Calculated properties

* La3Ni4Ge4 in Immm: phonons alone in PBEsol, at 300 K 300 K mean free path of conduction electrons 2.3 nm
* Nb5Mo in P4/mmm: r2SCAN+rVV10, from the optical spectrum intraband plasma frequency 7.69 eV
* V6Mo5Al in Immm: r2SCAN formation enthalpy -0.2 eV/atom
* CdIn4Sb4S in R3m: HSE06+D3 computed minimum direct band gap 0.42 eV, computed energy gap including spin-orbit interaction 0.16 eV, crystal density 5.70 g cm⁻³, energy relative to competing phases 39 meV/atom